## alpha-quartz silica in P3₂21, F–Hf defect pair (F(O)–Hf(Si)), net spin 0 μB at charge +1 and 1 μB at charge 0, in a metastable form at charge 0
DD-r²SCAN results
remark: it has rearranged away from the named sites; one charge is never the lowest (negative U); other motions may carry the capture; one vibration describes it poorly; such barriers missed their lab check, and real ones can be far lower
Eb (Marcus), electron capture, q = +1: 0.07 eV

## 4H-SiC in P63mc, Mg on Si's site next to Mg on Si's site, on the hexagonal site of Si and the quasi-cubic site of Si, net spin 3 μB at charge -1 and 2 μB at charge -2, in a metastable form at charge -2
DFT (r2SCAN) results
remark: the spin is unsure; the pair isn't bound at some charges; such barriers missed their lab check, and real ones can be far lower
Marcus barrier for valence-band hole capture by the -2 charge state: 0.43 eV